When the gas-phase reaction NH3 + cyclo[OSiH2OSiH2] → NH2SiH2OSiH2OH (second reactant: a molecular model of a siloxane ring of two Si; surface modeled: silica) is calculated with ωB97X-D3(BJ), the Hirshfeld charge on the Si at the reaction site in the product is 0.46 e. When the gas-phase insertion reaction of SiH₂ with SiCl₄ giving SiH₂ClSiCl₃ is calculated with ωB97X-D3(BJ), the Hirshfeld charge on the Si at the reaction site in the product is 0.25 e. When the gas-phase reaction H2O + Si(O)(OSiH3)2 → Si(OH)2(OSiH3)2 (second reactant: a molecular model of a silanone, which is an Si=O; surface modeled: silica) is calculated with ωB97X-D3(BJ), the Hirshfeld charge on the Si at the reaction site in the product is 0.60 e.